Calculated properties

DFT (r2SCAN) predicts that γ-titanium monoaluminide ((100) plane strained biaxially by +2.4%) has a density of states within about 0.2 eV of the Fermi level of 0.805 states/eV per atom, a mean Fermi velocity of 4.060 10⁵ m/s, an energy relative to the unstrained cell of 13.07 meV/atom and a mean in-plane stress, positive in tension of 5.405 GPa. DFT-PBEsol gives the silver indium tin antimonide Ag3In3SnSb [#25] (uniaxially strained by +2.4% along [010], zero transverse strain) a density of states within about 0.2 eV of the Fermi level of 0.381 states/eV per atom and a uniaxial stress, positive in tension of 2.184 GPa. DFT (LDA) gives Pb2SiC [#187] a density of states within about 0.2 eV of the Fermi level of 0.593 states/eV per atom and a mean Fermi velocity of 3.624 10⁵ m/s. SCAN gives Al2Cu intermetallic [#123] a density of states within about 0.2 eV of the Fermi level of 0.275 states/eV per atom and a mean Fermi velocity of 10.76 10⁵ m/s. DFT-PBEsol predicts that RuTi intermetallic [#221] (constrained to the RuAl lattice) has a density of states within about 0.2 eV of the Fermi level of 0.253 states/eV per atom and a mean Fermi velocity of 7.898 10⁵ m/s. DFT-PBE predicts that ordered Sn0.1Ge0.9 [#44] (under an applied pressure of 2 GPa) (remark: doubtful) has a density of states within about 0.2 eV of the Fermi level of 0.019 states/eV per atom. DFT-PBEsol predicts that RuCo5 intermetallic [#38] ((100) plane strained biaxially by +1.5%) has a density of states within about 0.2 eV of the Fermi level of 1.155 states/eV per atom, a spin polarisation near the Fermi level of -13.40 %, a largest spin moment on one atom of 1.679 μB and a mean in-plane stress, positive in tension of 7.192 GPa. rev-vdW-DF2 predicts that Sn4C3Ge [#156] ((11-20) plane strained biaxially by -3.6%) has a density of states within about 0.2 eV of the Fermi level of 0.168 states/eV per atom, an energy relative to the unstrained cell of 25.38 meV/atom and a mean in-plane stress, positive in tension of -5.957 GPa.